First-principles data

Mo₂H [C2/m], constrained to the V₂H lattice by r2SCAN+SOC → N(E) within ~0.2 eV of EF 0.662 states/eV per atom, Fermi-surface average of vF 5.441 10⁵ m/s
InAl₃Bi₄ [P3m1], constrained to the InAl₃Sb₄ lattice by rev-vdW-DF2 (remark: without LO-TO splitting) → top zone-centre optical mode 311 1/cm
LuSi₂TaO₈ [I4̄] by PET-OMAD-S (machine-learned potential) (remark: without LO-TO splitting) → top zone-centre optical mode 858 1/cm
SrPtO₃ [P6₃mc], constrained to the SrNiO₃ lattice by DFT-HSE06 → minimum optical phonon frequency ω_min at the Γ point (imaginary modes negative) -68.90 1/cm